Relaxed structures from a DFT study of an adlayer of acac on Al-terminated NiAl(100)

They can include metastable forms and reference structures, such as a clean host or a free molecule. Learned potentials proposed many of the starting structures, and made any amorphous part.

A slab (Al72C35H49Ni54O14), relaxed in rev-vdW-DF2 with the first 72 atoms held:
224
Lattice="12.2214 0 0 0 12.2214 0 0 0 30" pbc="T T F"
Al 2.037 0 6
Al 6.111 0 6
Al 10.184 0 6
Al 0 2.037 6
Al 4.074 2.037 6
Al 8.148 2.037 6
Al 2.037 4.074 6
Al 6.111 4.074 6
Al 10.184 4.074 6
Al 0 6.111 6
Al 4.074 6.111 6
Al 8.148 6.111 6
Al 2.037 8.148 6
Al 6.111 8.148 6
Al 10.184 8.148 6
Al 0 10.184 6
Al 4.074 10.184 6
Al 8.148 10.184 6
Ni 0 0 7.44
Ni 4.074 0 7.44
Ni 8.148 0 7.44
Ni 2.037 2.037 7.44
Ni 6.111 2.037 7.44
Ni 10.184 2.037 7.44
Ni 0 4.074 7.44
Ni 4.074 4.074 7.44
Ni 8.148 4.074 7.44
Ni 2.037 6.111 7.44
Ni 6.111 6.111 7.44
Ni 10.184 6.111 7.44
Ni 0 8.148 7.44
Ni 4.074 8.148 7.44
Ni 8.148 8.148 7.44
Ni 2.037 10.184 7.44
Ni 6.111 10.184 7.44
Ni 10.184 10.184 7.44
Al 2.037 0 8.881
Al 6.111 0 8.881
Al 10.184 0 8.881
Al 0 2.037 8.881
Al 4.074 2.037 8.881
Al 8.148 2.037 8.881
Al 2.037 4.074 8.881
Al 6.111 4.074 8.881
Al 10.184 4.074 8.881
Al 0 6.111 8.881
Al 4.074 6.111 8.881
Al 8.148 6.111 8.881
Al 2.037 8.148 8.881
Al 6.111 8.148 8.881
Al 10.184 8.148 8.881
Al 0 10.184 8.881
Al 4.074 10.184 8.881
Al 8.148 10.184 8.881
Ni 0 0 10.321
Ni 4.074 0 10.321
Ni 8.148 0 10.321
Ni 2.037 2.037 10.321
Ni 6.111 2.037 10.321
Ni 10.184 2.037 10.321
Ni 0 4.074 10.321
Ni 4.074 4.074 10.321
Ni 8.148 4.074 10.321
Ni 2.037 6.111 10.321
Ni 6.111 6.111 10.321
Ni 10.184 6.111 10.321
Ni 0 8.148 10.321
Ni 4.074 8.148 10.321
Ni 8.148 8.148 10.321
Ni 2.037 10.184 10.321
Ni 6.111 10.184 10.321
Ni 10.184 10.184 10.321
Al 0.043 2.026 11.731
Al 8.117 2.057 11.714
Al 10.168 4.066 11.681
Al 0.026 6.143 11.695
Al 8.105 6.114 11.736
Al 10.19 8.183 11.707
Al 8.121 10.17 11.735
Al 6.066 12.208 11.747
Al 10.213 12.211 11.722
Al 4.067 2.029 11.795
Al 2.084 4.067 11.774
Al 6.074 4.082 11.76
Al 4.078 6.094 11.831
Al 2.092 8.145 11.81
Al 6.069 8.132 11.787
Al 0.025 10.203 11.756
Al 4.062 10.161 11.811
Al 2.058 12.214 11.806
Ni 0.013 4.139 12.946
Ni 8.153 0.021 13.045
Ni 10.175 1.978 13.103
Ni 10.167 6.141 13.058
Ni 0.029 8.149 13.072
Ni 6.068 1.988 13.24
Ni 8.14 4.097 13.21
Ni 8.183 8.133 13.195
Ni 6.1 10.163 13.228
Ni 10.129 10.248 13.179
Ni 0.041 0.014 13.28
Ni 2.121 2.025 13.348
Ni 2.022 6.075 13.331
Ni 6.141 6.156 13.328
Ni 2.073 10.169 13.345
Ni 3.991 4.077 13.355
Ni 4.019 12.214 13.402
Ni 4.022 7.984 13.473
Al 10.203 4.006 14.362
Al 8.135 2.016 14.498
Al 12.19 2.066 14.46
Al 6.129 4.071 14.473
Al 12.089 6.162 14.513
Al 10.22 8.224 14.503
Al 12.18 10.185 14.528
Al 6.114 12.189 14.546
Al 8.305 6.075 14.627
Al 6.194 8.161 14.645
Al 8.135 10.289 14.581
Al 10.164 0.045 14.656
Al 4.101 10.072 14.704
Al 4.133 2.092 14.819
Al 1.799 4.055 14.761
Al 1.87 8.106 14.835
Al 2.018 12.218 14.794
Al 4.022 5.987 14.934
O 0.35 3.285 15.796
C 11.242 3.942 16.082
O 8.294 1.449 16.162
O 2.679 4.87 16.233
O 7.07 8.346 16.238
O 10.837 8.284 16.179
C 11.439 5.446 16.326
C 11.871 9.283 16.34
O 9.059 6.012 16.371
C 8.163 11.153 16.447
O 6.011 12.111 16.387
C 9.057 0.304 16.474
O 4.979 6.249 16.53
O 4.293 9.558 16.462
O 1.694 0.232 16.56
O 4.193 2.217 16.642
C 1.034 8.678 16.695
H 6.659 3.168 16.766
H 10.577 10.897 16.804
H 10.661 2.117 16.902
H 1.642 9.581 16.904
H 0.019 5.63 17.047
C 10.2 5.919 16.953
H 8.732 10.496 17.106
C 6.949 11.605 17.1
C 10.648 3.165 17.207
C 11.354 10.318 17.304
H 9.599 3.433 17.385
C 2.694 4.753 17.549
C 7.057 8.738 17.478
H 9.182 8.467 17.599
H 12.147 11.014 17.583
C 4.903 2.449 17.732
C 6.186 2.944 17.729
C 4.622 9.221 17.663
H 1.619 2.953 17.753
C 4.865 5.884 17.77
H 3.673 11.433 17.813
C 1.806 0.147 17.869
C 9.591 0.46 17.921
H 10.663 0.624 17.948
H 0.143 1.464 17.952
C 0.946 7.932 18.002
H 0.676 4.385 18.13
H 6.966 5.98 18.131
O 1.103 6.72 18.127
C 5.933 9.167 18.148
H 11.188 3.257 18.168
C 1.665 3.935 18.23
H 10.906 9.899 18.223
C 3.722 5.29 18.297
H 3.246 7.763 18.264
C 8.314 8.558 18.264
H 9.112 1.325 18.4
C 10.222 6.095 18.443
C 2.864 11.74 18.476
H 9.409 11.794 18.538
C 0.721 0.847 18.642
C 3.578 8.755 18.604
H 2.724 9.431 18.603
C 6.815 11.852 18.562
H 7.103 0.684 18.698
O 8.108 3.865 18.659
C 6.024 6.097 18.681
H 10.488 7.13 18.687
C 7.056 3.225 18.848
H 3.141 2.019 18.851
H 10.994 5.455 18.887
H 9.248 5.84 18.871
H 8.232 7.64 18.861
H 5.78 11.732 18.902
C 4.199 2.18 19.031
H 8.459 9.383 18.977
H 0.042 0.136 19.133
H 5.979 7.106 19.111
H 6.024 9.265 19.23
H 0.774 9.758 19.249
H 7.473 11.232 19.177
H 1.896 3.844 19.297
C 0.599 8.678 19.293
H 1.127 1.49 19.431
H 3.698 5.119 19.371
H 4.601 1.279 19.509
H 5.995 5.384 19.511
H 11.755 8.517 19.524
H 3.967 8.663 19.623
H 4.324 3.012 19.733
C 3.134 11.554 19.885
H 1.18 8.23 20.111
O 4.25 11.122 20.242
C 6.803 2.791 20.29
H 6.374 1.789 20.404
H 7.769 2.842 20.808
H 6.119 3.495 20.791
H 1.111 11.504 20.758
C 2.13 11.841 20.988
H 2.081 0.702 21.189
H 2.489 11.344 21.897
